rev-vdW-DF2 gives CHCHC* on Ru(10-11) a shortest adsorbate-to-substrate C–Ru bond distance of 2.11 angstrom, an intra-adsorbate C–C bond length of 1.45 angstrom and a carbon–hydrogen bond length in the adsorbate of 1.10 angstrom.